First-principles data

a (0001)-oriented RhIr3 surface (P63/mmc, no. 194) (film 6.6 angstroms in thickness) was studied in r²SCAN+rVV10, where its theoretical band gap Eg equals 0.0 eV.
Within r²SCAN+D3(BJ), an atomically thin sheet of HRhS2 (Pmn21, no. 31) (3 layers thick) is found to have a cleaving energy of 0.4 J m⁻².
Within PET-OMAD-S (machine-learned potential), a neutral tellurium-on-antimony antisite in SnY8Sb3Te4 (R-3m, no. 166) (32-site supercell, all Δμ = 0 relative to the elemental phases) is found to have an E_f of -0.4 eV.
Within LDA, a neutral aluminum-on-arsenic antisite (site 1 of 4) in Al6GaAs7 (I-4m2, no. 119) (28-atom supercell) (remark: doubtful) is found to have a theoretical widest DOS gap near the Fermi level EF of 0.347 eV.
A neutral vacancy on the iridium sublattice (site 2 of 2) in Al2NiIr2MnZr2 (P-4m2, no. 115) (32-atom supercell) was studied in r2SCAN, where its near-EF spin polarization equals 1.09 % and its maximum local spin moment equals 3.878 Bohr magnetons.
Cu2Nb (P6/mmm, no. 191) was studied in PBEsol, where its formation energy from the elements equals 0.0 eV atom⁻¹.
Within PBEsol, a neutral cobalt-on-nitrogen antisite in Co2N (Pbcn, no. 60) (24-atom simulation cell, N-rich chemical potentials) is found to have an E_f of 4.0 eV.
A neutral Ar interstitial in CdIn2GeN4 (I-42m) (32-atom cell, from the pure elements) was studied in PBEsol, where its E_f equals 7.2 eV.
A sheet of LiCrBr4 (P2/m) (1 layer) was studied in HISS, where its magnetic moment per atom equals 0.5 Bohr magnetons per atom.
Within optB88-vdW, calcium at the magnesium position (next to 2 Ir, 5 La, 4 Mg and 1 Rh) in RhIrLa2Mg4 (Amm2, no. 38) (on 1 of 12 sublattice sites) (remark: doubtful: it includes the strain energy of another functional's geometry) is found to have an energy of substitution of 0.4 eV.
Within MS0, a (110)-oriented Ag2BaSb2 surface (P4/nmm, no. 129) (film 9.5 angstroms in thickness) is found to have an E_vac − EF of 4.0 eV.
A neutral vacancy on the gold sublattice in AuCa2Sr2 (C2/m, no. 12) (30-atom supercell) was studied in PBEsol, where its electronic DOS in a window of about ±0.4 eV centered on the Fermi energy equals 1.127 states/eV per atom.
Within PBEsol, arsenic at the sulfur position in HgAg2SiS2Se2 (Fmm2, no. 42) (on 1 of 8 sublattice sites) is found to have an energy of substitution of 1.3 eV.
Within PBEsol+DMFT, phosphorus at the carbon position in ZnMn2C (R-3m, no. 166) (on 1 of 7 sublattice sites) is found to have a largest long-lived d-shell local moment in the paramagnetic state of 2.037 Bohr magnetons and a largest equal-time local magnetic moment of any d shell of 2.665 Bohr magnetons.
Within r2SCAN, neutral interstitial oxygen in V6Ge2P (P31m, no. 157) (27-site supercell, all Δμ = 0 relative to the elemental phases) is found to have an E_f of -2.2 eV.
Within r2SCAN, the (110) surface of FeCoNi4 (Pmm2) (4.0 Å film) (remark: doubtful) is found to have a near-EF spin polarization of -71.65 %.
Cadmium at the gold position in AuSrP (P63/mmc, no. 194) (on 1 of 8 sublattice sites) was studied in LDA (remark: doubtful: it includes the strain energy of another functional's geometry), where its energy of substitution equals 1.2 eV.
Mo3Nb2 (C2/m, no. 12) was studied in PET-OMat-S (machine-learned potential), where its formation energy from the elements equals -0.1 eV atom⁻¹.
ordered Pd3Te0.5Se3.5 (Cm, no. 8) was studied in rVV10, where its formation energy from the elements equals -0.2 eV atom⁻¹.
Within r²SCAN+rVV10, Mn2LiNaCl6 (R3, no. 146) (remark: doubtful) is found to have an average electron effective mass of 4.07 m_e.
The (11-20) surface of CeAl2Ge2 (P-3m1) (6.4 Å film) was studied in optB86b-vdW+SOC (remark: doubtful: it includes the strain energy of another functional's geometry), where its specific surface energy equals 1.1 J m⁻².
Within r2SCAN, Cd substituting for Na (site 1 of 2) in Na2LiIrCl6 (R3) (1 in 8) is found to have a lattice parameter a of 6.459 Å, a c-axis length of 19.67 Å, an average distance from the dopant site to its 6 nearest neighbors of 2.769 Å and a ΔV_atom/V_atom of -0.042 %.
Within PET-MAD-S 1.6 (machine-learned potential), Ge9C (Imm2) is found to have a volume of 20 Å³ per atom.
A thin (001)-oriented layer of ZnMgSr (ca. 8 Å thick, in the ordered crystal's own setting) was studied in optPBE-vdW, where its E_vac − EF equals 2.6 eV.
ZnRhSb (F-43m, no. 216) was studied in LDA, where its electronic DOS in a window of about ±0.2 eV centered on the Fermi energy equals 0.571 states/eV per atom and its average band velocity magnitude at EF equals 7.520 10⁵ m/s.
MnRbFrF6 (F-43m, no. 216) was studied in PBEsol, where its Poisson's ratio from the Hill-averaged bulk and shear moduli equals 0.337, its polycrystalline P-wave velocity equals 2.373 km/s, its aggregate shear-wave velocity VS equals 1.178 km/s and its θD from elastic constants equals 146.9 K.
Fe substituting for Mn in B2 MnPd (Pm-3m) (1 in 16) was studied in HSE12s, where its electronic DOS in a window of about ±0.4 eV centered on the Fermi energy equals 0.387 states/eV per atom, its near-EF spin polarization equals 7.53 % and its maximum local spin moment equals 4.661 Bohr magnetons.
Within r²SCAN+SOC, MgCu8In3 (P3m1) is found to have an electronic DOS in a window of about ±0.4 eV centered on the Fermi energy of 0.248 states/eV per atom.
Phosphorus at the oxygen position (site 2 of 2) in Ni4CaO8 (R-3m, no. 166) (x_P = 12.5%) was studied in r²SCAN+rVV10 (remark: doubtful: the cells may differ in a second way, such as a distortion that only some of them made, so their differences needn't come from the stated change), where its maximum local spin moment equals 0.818 Bohr magnetons.
Within PBEsol, a neutral vacancy on the germanium sublattice (site 3 of 4) in Sn7Ge4Si (P3m1, no. 156) (36-atom supercell) is found to have an electronic DOS in a window of about ±0.4 eV centered on the Fermi energy of 0.262 states/eV per atom.
a (11-20)-oriented Cu2Pt surface (P-3m1, no. 164) (film 6.7 angstroms in thickness) was studied in PBEsol, where its E_vac − EF equals 4.7 eV.
a (110)-oriented Bi2GaIn6 surface (C2/m, no. 12) (film 9.3 angstroms in thickness) was studied in HSE06, where its theoretical band gap Eg equals 0.0 eV.